First-principles data

[HSE06 on r²SCAN geometries] a-InGaZnO4 cooled at a rate of 270 × 10¹² K/s, O atom (bonded to 3 In and 1 Zn; 3.52 Å from the defect) at interstitial H (charge +1; as a hydroxyl; nearest metals Zn at 2.2 Å, Ga at 2.4 Å, Zn at 2.6 Å, Zn at 2.7 Å and In at 2.7 Å) (remark: such values missed their lab check; a learned potential made the glass): quadrupole coupling C_Q of ¹⁷O = -1.93 MHz